crystal & case & method & remark & dielectric displacement at the film centre [μC cm⁻²] \\
\hline
short-circuited LaNiO$_{3}$/PbZr$_{0.5}$Ti$_{0.5}$O$_{3}$/LaNiO$_{3}$ (001) capacitor with a tetragonal P4mm film and LaO-terminated electrodes & thickness 17 cation planes, (Zr,Ti)O$_{2}$ terminal planes, ordered Zr/Ti alloy, electrode cubic perovskite LaNiO$_{3}$ matched to the film lattice, ideal abrupt monodomain model & r2SCAN+rVV10 & not checked against measurements; the electrode is strained by up to 5.1%; sensitive to spin; carriers spilled into the film in r2SCAN+rVV10, so barriers and fields reflect a pinned band edge, not the interface & 65.8 \\